{"compound": "TiIrGe", "space_group": "#187", "system": "(11-20) facet, film 10.6 angstroms in thickness", "method": "r2SCAN", "⟨dNN⟩ [Å]": 2.540, "slab thickness d between the centres of the outermost atoms [Å]": 9.036, "shortest interatomic distance [Å]": 2.412}
{"compound": "CrIrAl2", "space_group": "#225", "system": "neutral Cr_Ir, cell size N_atoms = 32", "method": "r2SCAN", "density of states within about 0.4 eV of the Fermi energy [states/eV per atom]": 0.225, "spin polarization near EF [%]": 0.18, "total spin moment per cell [μ_B]": 25.84, "largest atomic spin magnetic moment [μ_B]": 3.167}
{"compound": "GaAl3N3As", "space_group": "#156", "system": "(11-20) facet, film 6.5 angstroms in thickness", "method": "r2SCAN+D3(BJ)-ATM", "EA [eV]": 3.6}
{"compound": "PdNi2", "space_group": "#71", "system": "Pt_Ni, with 25% platinum", "method": "PBEsol", "cell length a [Å]": 2.631, "length of lattice vector b [Å]": 3.658, "c-axis lattice parameter [Å]": 7.935, "avg. dopant–NN distance (12 neighbors) [Å]": 2.624, "relative change in volume per atom [%]": 6.989}
{"compound": "alpha-zinc orthovanadate", "system": "W_Zn (site 2 of 2), 1 out of 6", "method": "PBEsol", "remark": "doubtful", "ΔE_sub [eV]": 1.6}
{"compound": "Ba2UCoO6", "space_group": "Fm-3m", "method": "r2SCAN", "remark": "doubtful", "density of states within about 0.4 eV of the Fermi energy [states/eV per atom]": 0.454, "spin polarization near EF [%]": -77.86}
{"compound": "beta-molybdenum digermanide", "system": "In_Ge, 1 out of 18", "method": "PBEsol", "ΔE_sub [eV]": 1.1}
{"compound": "Hf3TiS8", "space_group": "R-3m", "system": "La substituting for Hf, 1 in 12", "method": "SevenNet-l3i5 (machine-learned potential)", "remark": "doubtful: it includes the strain energy of another functional's geometry", "ΔE_sub [eV]": 0.8}
{"compound": "Y2Pd5Ge2", "space_group": "#123", "method": "MACE-MPA-0 (machine-learned potential)", "atomic volume [Å³/atom]": 18}
{"compound": "ditantalum silicide", "space_group": "#140", "system": "Rh_Si, 1 out of 8", "method": "r2SCAN", "density of states within about 0.4 eV of the Fermi energy [states/eV per atom]": 0.553}
{"compound": "cesium manganese bromide", "space_group": "#194", "method": "HISS", "remark": "not the ground state", "theoretical electronic band gap [eV]": 4.7}
{"compound": "ordered In0.5Ga0.5Se", "space_group": "#51", "system": "Hg_In, 1 out of 8", "method": "r2SCAN+D3(BJ)", "remark": "doubtful: the moment doesn't fit the electron count, so bands are partly filled on this k-mesh", "total spin moment per cell [μ_B]": 0.556, "largest atomic spin magnetic moment [μ_B]": 0.041}